First-principles data

We ran LDA on RbK2Cu3Sb2 (R-3m) and found that its m_e* is 0.39 mₑ.
We ran HSE06 on LiCu3 (Pm-3m) and found that its K_0 is 84 GPa.